Computed values

Q: What does r2SCAN+U give for FeMoO3 [R32]?
A: The net magnetic moment is 0.00 μB/atom.

Q: What does DFT-r2SCAN give for Cs2TiO3 [Cmce]?
A: The net magnetic moment is 0.00 μB/atom.

Task: estimate the DFT-r2SCAN result for TlBiHf2(BO3)4 [R-3].
Answer: net magnetic moment 0.00 μB/atom

Q: What does DFT-r2SCAN give for LaSmTa2O8 [P2] (remark: 4f moments left out)?
A: The net magnetic moment is 0.00 μB/atom.

Q: What does r2SCAN+rVV10 give for Zn4TeS3 [I-42m]?
A: The net magnetic moment is 0.00 μB/atom.

Q: What does r2SCAN+U give for Ag2Ni3Mn3FePt(AsO4)2(PO4)4 [P1]?
A: The net magnetic moment is 0.00 μB/atom.

Task: estimate the DFT-r2SCAN result for Fe3Pd [P4/mmm].
Answer: net magnetic moment 2.28 μB/atom

Q: What does HSE06+D3 give for CsZnInAs2 [P21/c]?
A: The net magnetic moment is 0.00 μB/atom.

Q: What does DFT-HSE06 give for LiGdSiO4 [I-4] (remark: the magnetic order is undecided)?
A: The net magnetic moment is 1.00 μB/atom.

Q: What does HSE06+D3 give for LiMgBN2 [I-4m2]?
A: The net magnetic moment is 0.00 μB/atom.

Task: estimate the r2SCAN+rVV10 result for Sb6Te2Se [R-3m].
Answer: net magnetic moment 0.00 μB/atom

Task: estimate the r2SCAN+rVV10 result for KInP2 [P21].
Answer: net magnetic moment 0.00 μB/atom

Task: estimate the r2SCANh result for Cs12Li5AuTa6O24 [Cm].
Answer: net magnetic moment 0.00 μB/atom

Task: estimate the DFT-r2SCAN result for BaY2ReIrH12 [R3m].
Answer: net magnetic moment 0.00 μB/atom

Q: What does DFT-HSE06 give for MgSiTeO6 [P42nm]?
A: The net magnetic moment is 0.00 μB/atom.

Task: estimate the r2SCAN+U result for Ca3Zn2V3O12 [I41/acd] (remark: the magnetic order is undecided).
Answer: net magnetic moment 0.05 μB/atom

Q: What does r2SCAN+rVV10 give for Tb2OBr3 [C2/m] (remark: 4f moments left out)?
A: The net magnetic moment is 0.00 μB/atom.

Task: estimate the DFT-r2SCAN result for Hg3Be4Te7 [C2].
Answer: net magnetic moment 0.00 μB/atom

Q: What does DFT-r2SCAN give for Y2Au3Al5 [Ibam]?
A: The net magnetic moment is 0.00 μB/atom.

Task: estimate the DFT-r2SCAN result for Li4RhN2 [P63/mmc].
Answer: net magnetic moment 0.00 μB/atom

Q: What does DFT-r2SCAN give for BaZn4Sc2O8 [P2/m]?
A: The net magnetic moment is 0.00 μB/atom.

Q: What does DFT-r2SCAN give for Cu2B2Se3S [C2]?
A: The net magnetic moment is 0.00 μB/atom.

Task: estimate the r2SCAN+U result for Mg4WO5 [I4/m].
Answer: net magnetic moment 0.00 μB/atom

Q: What does DFT-r2SCAN give for SrCa2PbSe4 [P4/mmm]?
A: The net magnetic moment is 0.00 μB/atom.